First-principles data

PBEsol+DMFT predicts that v_V^{0} in VMo7 [R-3m, rhombohedral] (32-atom simulation cell) has a largest lasting moment of a d shell in the paramagnet of 0.120 μB and a largest instantaneous moment of a d shell of 1.861 μB.
PBEsol+DMFT gives CsCr5S8 [C2/m] (remark: not the ground state) a largest lasting moment of a d shell in the paramagnet of 3.112 μB and a largest instantaneous moment of a d shell of 3.328 μB.